Formula	Symmetry	Case	Functional	Remark	Result	lab value
rhombohedral YScSe2	#160	neutral selenium vacancy (site 2 of 2), 28-atom simulation cell	DFT-PBEsol	-	DOS within ~0.4 eV of EF 0.482 states/eV per atom	-
SrIrSi	P4/nmm	-	DFT-PBEsol	-	DOS within ~0.4 eV of EF 0.490 states/eV per atom	-
tetragonal BaAg6P2	#123	neutral silver vacancy (14-fold site), 36-atom simulation cell	HISS	doubtful	DOS within ~0.4 eV of EF 0.172 states/eV per atom	-
tetragonal Pt4Ni5PdCu2	#107	-	DFT-PBEsol	-	DOS within ~0.4 eV of EF 1.387 states/eV per atom; spin polarisation near the Fermi level -31.83 %; polycrystalline shear modulus in the Voigt-Reuss-Hill approximation 90.57 GPa; Young's modulus (Voigt–Reuss–Hill average) 239.8 GPa; max. Γ phonon freq. (computed cell) 262.2 cm-1; maximum local spin moment 0.746 μB	-
Co3Al	Fm-3m	Cu substituting for Co (next to 4 Al and 4 Co), 1 in 24	SOGGA	-	DOS within ~0.4 eV of EF 1.200 states/eV per atom; spin polarisation near the Fermi level -65.73 %; total spin magnetic moment of the cell 31.53 μB; maximum local spin moment 1.702 μB	-
orthorhombic Au6Ag5Cu	#71	-	DFT-PBEsol	-	DOS within ~0.4 eV of EF 0.268 states/eV per atom	-
hexagonal WAl5	#182	molybdenum-on-aluminum substitution (site 3 of 3), substituted fraction x = 1/30	HSE12s	-	DOS within ~0.4 eV of EF 0.225 states/eV per atom	-
monoclinic Hf2Ta3Si4	#14	neutral silicon vacancy (next to 3 Hf, 1 Si and 5 Ta), 36-atom simulation cell	DFT-HSE06	-	DOS within ~0.4 eV of EF 0.229 states/eV per atom	-
Fe3PtPd2Ni2	Cm	neutral Ni vacancy, 32-atom cell	DFT-PBEsol	-	DOS within ~0.4 eV of EF 0.896 states/eV per atom; spin polarisation near the Fermi level -52.01 %; total spin magnetic moment of the cell 43.15 μB; maximum local spin moment 3.056 μB	-
tetragonal LaRhPdGa2	#119	zinc-on-gallium substitution, substituted fraction x = 1/10	DFT-r2SCAN	-	DOS within ~0.4 eV of EF 0.581 states/eV per atom	-
hexagonal Au3Cu2Zn3	#189	palladium-on-gold substitution, substituted fraction x = 1/9	MS1	-	DOS within ~0.4 eV of EF 0.305 states/eV per atom	-
rhombohedral NbV3Te8	#166	-	r2SCAN+rVV10	-	DOS within ~0.4 eV of EF 0.595 states/eV per atom; spin polarisation near the Fermi level 49.09 %; maximum local spin moment 1.702 μB	-
tetragonal Ga4N2AsSb	#115	-	DFT (LDA)	doubtful	DOS within ~0.4 eV of EF 0.193 states/eV per atom	-
Sc2Zn3Si	Fmmm	neutral Si vacancy, 36-atom cell	DFT-HSE06	-	DOS within ~0.4 eV of EF 0.445 states/eV per atom	-
hexagonal LaNi6Si4	#187	neutral hydrogen at an interstitial site, 33-atom simulation cell	DFT-PBEsol	-	DOS within ~0.4 eV of EF 0.548 states/eV per atom	-
rhombohedral SrMg4AgZn2	#166	cadmium-on-silver substitution, substituted fraction x = 1/4	DFT-PBEsol	-	DOS within ~0.4 eV of EF 0.425 states/eV per atom	-
cubic TiNbMoCo	#216	neutral cobalt vacancy, 32-atom simulation cell	DFT-r2SCAN	doubtful	DOS within ~0.4 eV of EF 0.597 states/eV per atom; spin polarisation near the Fermi level 8.71 %; total spin magnetic moment of the cell 4.258 μB; maximum local spin moment 1.232 μB	-
L12 MnNi3	Pm-3m	-	DFT-HSE06	-	DOS within ~0.4 eV of EF 0.307 states/eV per atom; spin polarisation near the Fermi level -23.33 %; maximum local spin moment 3.842 μB	ordered moment = 3.15 μB (for Mn, atomically ordered alloy, approximate value)
monoclinic Fe11RuSi2	#6	intermediate pair	DFT-PBEsol	-	DOS within ~0.4 eV of EF 0.909 states/eV per atom; spin polarisation near the Fermi level 21.60 %; total spin magnetic moment of the cell 45.96 μB; maximum local spin moment 2.431 μB; energy of the pair relative to the two isolated defects 0.018 eV	-
monoclinic CaNbSi2O7	#5	-	TASK	-	DOS within ~0.4 eV of EF 0.348 states/eV per atom	-
tetragonal ordered Zr0.2Ti0.8Fe	#123	-	DFT-r2SCAN	-	DOS within ~0.4 eV of EF 0.389 states/eV per atom	-
tetragonal MgLa2Y	#99	neutral lanthanum on the magnesium site, 32-atom simulation cell	DFT-r2SCAN	-	DOS within ~0.4 eV of EF 1.275 states/eV per atom	-
Ca5GaGe2	I4/mcm	In substituting for Ge, 1 in 8	optPBE-vdW	-	DOS within ~0.4 eV of EF 0.680 states/eV per atom	-
tetragonal La2Pd2Pb	#127	-	AM05	-	DOS within ~0.4 eV of EF 0.610 states/eV per atom	-